Simulation summary

[r2SCAN+rVV10] hydroxylated hexagonal La₂O₃(0001) surface at a coverage of 10.0 OH nm⁻², surface O atom (bonded to 2 La, and to Ta of the adsorbate; level with the adsorbate-free surface's top heavy atom) beside the adsorbed product of the step O-H* + O-Ta(NMe2)4* → (O)2Ta(NMe2)3* + HNMe2 (earlier: Ta(NMe2)5 binds at O-H and loses NMe2 as HNMe2), adsorption density 0.83 nm⁻² (remark: one of several forms of this termination; the surface is metastable, as it has a lower form; the product may have lower forms): O-La bond length (min) = 2.44 Å, longest O–La bond length = 2.56 Å, substrate–adsorbate bond distance d(O–Ta) = 1.90 Å